[r2SCAN meta-GGA] Ti3NbB4 in Pm: reflectance (450 nm) = 48 %, reflectance (550 nm) = 49 %, reflectance (633 nm) = 49 %, reflectance (650 nm) = 49 %